First-principles data

We ran r²SCAN+rVV10 on HfSe (space group P-6m2) and found that its bulk modulus B0 is 141 GPa.
When the (001) surface of Co2GaAl (space group P4/mmm) is calculated with r2SCAN, the vacuum work function is 4.52 eV.
When CaAgBi (space group P6_3mc) is calculated with r2SCAN, the average volume per atom is 26.6 Å3/atom.
When the (210) half-Heusler ScNiSb surface (space group F-43m) (no spin) is calculated with r2SCAN, the specific surface energy is 1.62 J/m^2.
When α-aluminium orthophosphate is calculated with G₀W₀@r²SCAN, the calculated Eg,dir − Eg (G0W0, no excitonic effects) is 0.09 eV.
When half-Heusler MgPtSb is calculated with the RPA on a second structure type (on r²SCAN's orbitals), the relative energy of the PbFCl-type phase in the random-phase approximation is 194 meV atom⁻¹.
We ran the RPA on formation and cohesion (on r²SCAN's orbitals) on Ta2CrOs (space group Fm-3m) and found that its RPA cohesive energy is 7.43 eV atom⁻¹ and its RPA-calculated E_form is -0.318 eV atom⁻¹.
When DyP (space group Fm-3m) is calculated with r²SCAN, Reuss's bound at 300 K, the BR (300 K, r2SCAN) is 89.5 GPa.
When the (111) VMnB3 surface (space group Cmcm) is calculated with r2SCAN, the vacuum work function is 4.71 eV.
When Ti2SnO6 (space group P-31m) is calculated with r²SCAN+U, the average volume per atom is 10.8 Å3/atom.
When NiAs-type iron monoantimonide (double counting: fixed, kelvin: 600) is calculated with r²SCAN+DMFT at 600 K with a fixed double counting, paramagnetic, the DMFT bandgap Eg in the PM phase is 0.0 eV.
We ran r2SCAN on the (11-22) ThFe4Co surface (space group P-6m2) and found that its vacuum work function is 3.68 eV.